{"formula": "hydroxylated monoclinic HfO2(001), with 7.6 bridging OH per nm²", "case": "Ta atom (in C8H24N4Ta; bonded to 4 N, and to 3 O of the surface) of the adsorbed product of the step O-H* + Ta(NMe2)5 → O-Ta(NMe2)4* + HNMe2, coverage 0.95 per nm²", "xc": "PBEsol ΔSCF on r2SCAN+rVV10 geometries", "remark": "its lab check passed, but had no case like this; its calibration, in a metal, may not carry over; the product may have lower forms; less sure for a transition metal in a compound", "core-level Ta 4f7/2 binding energy (from the vacuum level of the adsorbate-free surface, calibrated to one measured line) [eV]": 29.89}
{"formula": "an O vacancy near the interface of HfO2/SiO2 on Si(001)", "case": "0.4 Å into the amorphous SiO2 from interface 3, the second interface of SiO2 with HfO2, at a site bonded to 2 Hf + 1 Si", "xc": "TASK", "remark": "one site in one model; not converged with the cell's size; the same calculation in HSE06 missed its lab check", "effective correlation energy U (charge +1) [eV]": -2.48}
{"formula": "the gas-phase dissociative ionization e⁻ + RuCpEt → RuEt + Cp⁺ + 2 e⁻", "xc": "CCSD(T)//ωB97X-D3(BJ)", "remark": "not checked against measurements; a large triples correction; a species has a lower, rearranged form", "thermochemical threshold energy at 0 K [eV]": 13.00}
{"formula": "the gas-phase dissociative ionization e⁻ + SnF(hmds) → Sn(hmds) + F⁺ + 2 e⁻", "case": "hmds: bis(trimethylsilyl)amido", "xc": "PBE0-D3(BJ)//ωB97X-D3(BJ)", "remark": "not checked against measurements", "thermochemical threshold energy at 0 K [eV]": 22.54}
{"formula": "4H-SiC(0001) surface with every top-layer Si capped by one H, after 9.2 H per nm² are exchanged for I", "case": "reaction H(surface) + HI(g) → I(surface) + H2(g), 0.98 nm² cell", "xc": "HSE06//r2SCAN+rVV10", "remark": "r2SCAN+rVV10 missed its lab check on metals; a rebuilt layer, which a real surface needn't reach; on the hexagonally stacked one of this polytype's two terraces", "mean reaction energy (from zero up to this coverage) [eV]": 0.51, "mean reaction energy (from 6.1 per nm² up to this coverage) [eV]": 1.76}
{"formula": "amorphous Ga-Zn oxide (Ga:Zn = 1:5)", "case": "Ga atom (neighbours O at 1.84, 1.85 and 1.86 Å; H at 1.62 Å; nearest metal Zn at 3.02 Å; 1.62 Å from the defect) at an O vacancy holding two H (charge +2; as one H on metal and a hydroxyl; the missing O was bonded to 2 Ga and 1 Zn; nearest metals Ga at 1.7 Å, Zn at 2.0 Å, Ga at 2.9 Å, Zn at 3.0 Å and Ga at 3.3 Å)", "xc": "r2SCAN", "remark": "such values missed their lab check; a learned potential made the glass", "quadrupole coupling C_Q of ⁷¹Ga [MHz]": 7.9, "field-gradient asymmetry η": 0.66}
{"formula": "tantalum", "sg": "#229", "case": "randomly distributed substitutional Sb on Ta sites, 3.0 per 100 lattice sites", "xc": "LDA on PBEsol geometries", "density of states at the Fermi level [states/(eV atom)]": 1.2}
{"formula": "AlN(101̄0) with coadsorbed NH₂ and H, one on each first-layer Al and N atom, respectively", "case": "W atom (bonded to 6 F, and to N of the surface) of intact adsorbed WF6, coverage 1.08 per nm²", "xc": "PBEsol ΔSCF on r2SCAN+rVV10 geometries", "remark": "not checked against measurements; at best metastable, as a reacted form is lower; a bond of the surface opens; less sure, as electrons probably drifted into a level that the hole pulls down; less sure for a transition metal in a compound", "core-level W 4f7/2 binding-energy shift (relative to W bonded to 6 F in gaseous WF6) [eV]": -5.23}
{"formula": "surface reaction MoOF₄_ads → MoF₄_ads + O_ads on Mo(110) with 10.7 × 10¹⁴ cm⁻² of preadsorbed CO", "case": "1.12 nm² cell", "xc": "rev-vdW-DF2", "remark": "the barrier may be far too high, as the path may not begin at the reactant's lowest pose; the saddle has no imaginary mode on a rigid slab", "Mo-O distance in the transition state (breaking bond) [Å]": 2.53, "net Bader charge on the adsorbate in the transition state [e]": -0.74, "zero-point correction to the forward barrier [eV]": -0.03}
{"formula": "thermal ALD of Ir on Ir(100) from Ir(CH2CHCHCH2)Cp, then N2H4", "case": "doses: 10 Pa for 2 s then 100 Pa for 10 s, with 5 s purges", "xc": "a mean-field microkinetic model on optB88-vdW//rev-vdW-DF2 (worse than guessing on published processes)", "remark": "this model missed its lab check; the model has no sink for the precursor's carbon, so any that stays limits growth; no sign that the precursor is stable", "highest temperature of the ALD window (scanned from 50 to 400 °C) [°C]": 400}
{"formula": "gaseous Nb(NMe2)5", "case": "name: pentakis(dimethylamido)niobium", "xc": "binary-encounter-Bethe (BEB) theory on G0W0 levels//ωB97X-D3(BJ)", "remark": "not checked against measurements", "total electron-impact ionization cross section at 50 eV [Å²]": 49.3, "total electron-impact ionization cross section at 70 eV [Å²]": 51.7, "total electron-impact ionization cross section at 100 eV [Å²]": 49.9, "total electron-impact ionization cross section at 200 eV [Å²]": 39.3, "total electron-impact ionization cross section at 500 eV [Å²]": 22.9, "total electron-impact ionization cross section at 1000 eV [Å²]": 13.8}
{"formula": "Al/Ru-terminated RuAl(110) with adsorbed HN(CH₃)₂", "xc": "rev-vdW-DF2", "zero-point energy change on adsorption [eV]": 0.07, "net Bader charge on the adsorbate [e]": 0.08, "work function change on adsorption (one adsorbate per 1.01 nm²) [eV]": -0.94, "highest harmonic wavenumber of the adsorbate [cm-1]": 3343}
{"formula": "(101) surface of α-cristobalite SiO₂ with 4.9 Q³ silanols/nm²", "case": "band of the bend of OH bonded to Si (the higher in wavenumber of 2 such; one mode per cell) at the reacting site after the step Ge-O-H* + Hf(NMe2)4 → Ge-O-Hf(NMe2)3* + HNMe2 (earlier: GeCl4 binds at O-H and loses Cl as HCl, then H2O replaces the grafted group's Cl with OH, releasing HCl (three times)), 1.6 nm² cell", "xc": "rev-vdW-DF2", "remark": "not checked against measurements; the product may have lower forms", "infrared intensity (per cell, field normal to the surface) [km/mol]": 100}
{"formula": "amorphous oxide of Ga and Zn in the atomic ratio 1:2", "case": "Zn atom (bonded to 3 O at 1.87 to 1.95 Å), defect-free, quenched sample 4", "xc": "LAK on r2SCAN geometries", "remark": "such values missed their lab check; a learned potential made the glass", "quadrupole coupling C_Q of ⁶⁷Zn [MHz]": 49.1}
{"formula": "borophosphosilicate glass (BPSG) with 3 B and 2 P atoms per 14 Si atoms (Si₂₈B₆P₄O₇₅ cell)", "case": "reaction P-O + H2S → P-SH + H-O of one molecule with one P-O bond, at one 1.58 Å bond picked for a low transition state, with the attacked P bonded to 4 O, and the leaving O to 1 P and 1 Si at an angle of 131° to the bond", "xc": "r2SCAN on r2SCAN+rVV10 geometries", "remark": "the same calculation in r2SCAN+rVV10 missed its lab check on reaction energies; the glass is a bond-switching model", "reaction energy (from the free gas and the empty glass, negative if favourable) [eV]": 0.33}
{"formula": "ring-opening step cyclo[C(CHCH)CCCHCH]* → CHCHCCHCHCC* on the Al-terminated NiAl(100) surface", "xc": "optB88-vdW//rev-vdW-DF2", "remark": "the same calculation in rev-vdW-DF2 missed its lab check", "activation barrier from the adsorbed reactant [eV]": 1.86}